Computed values

MnFe2PdNi2 [Cm], +2.4% biaxial strain in the (001) plane by DFT-PBEsol -> maximum first-shell bond length around palladium 2.646 angstrom, out-of-plane strain ε$_{⊥}$ for the (001) orientation -2.627 %
Co$_{2}$CaO$_{4}$ [Pmmn, #59] by DFT (LDA) (remark: doubtful) -> hole effective mass (harmonic mean over directions) 5.245 m0
AgRu [P4/mmm, #123], on the lattice of RuIr by SevenNet-0 (machine-learned potential) -> lowest zone-center optical phonon frequency (negative if imaginary) 167.8 cm^-1
B2PN [P-4m2] by DFT (r2SCAN) -> cell volume per atom 8.7 Å³ per atom
Ni$_{2}$PtMn$_{3}$Sb$_{3}$ [P3m1, #156], -3% biaxial strain in the (0001) plane by PW91 -> net magnetic moment μ 1.33 μ_B/atom
MnP-type palladium monogermanide, +2% biaxial strain in the (010) plane, other dimensions held by DFT-PBE -> D(E) averaged from about 0.2 eV below to about 0.2 eV above E$_{F}$ 0.311 states/eV per atom
cuprite (cuprous oxide) by DFT (LDA) -> calculated VBM–CBM gap 0.46 eV [experiment: band gap 2.17 eV (cuprite)]
MgCu$_{2}$SiO$_{4}$ [P$\bar{3}$m1, #164] by rigid-ion Morse (force field) -> lowest zone-center optical phonon frequency (negative if imaginary) -178.9 cm^-1
Na$_{6}$PBi [P$\bar{6}$m2, #187], +2.25% biaxial strain in the (0001) plane, other dimensions held by DFT-PBEsol -> mean nearest-neighbour (NN) spacing 2.973 angstrom, shortest Bi–neighbor distance in the first coordination shell 3.059 angstrom, maximum first-shell bond length around bismuth 3.497 angstrom
SrBaTi2O6 [P4/mmm], +2% biaxial strain in the (001) plane, other dimensions held by r2SCAN+D3(BJ) -> calculated VBM–CBM gap 2.11 eV [experiment: Ba0.5Sr0.5TiO3 (alloy, Pm-3m): optical gap 3.96 eV (film)]
Ge$_{3}$Hf$_{3}$N$_{8}$ [Pm, #6] by DFT-PBE -> formation energy per atom -0.79 eV atom⁻¹
dhcp magnesium [P6$_{3}$/mmc, #194], started as P63/mmc by DFT-PBEsol -> elastic stiffness constant C$_{44}$ 17.31 GPa, Poisson's ratio ν$_{H}$ in the Hill approximation 0.283, polycrystalline P-wave velocity 5.921 km s⁻¹, aggregate shear-wave velocity V$_{S}$ 3.255 km s⁻¹, Debye temperature from elastic constants 382.1 K [experiment: Mg (hcp, P63/mmc): Poisson's ratio 0.29 (polycrystal); Mg (hexagonal, P63/mmc): Debye temperature 330 K; Mg (phase not stated): longitudinal speed of sound 5.77 km/s (bulk (plate) velocity), transverse speed of sound 3.05 km/s (polycrystal, drawn and annealed)]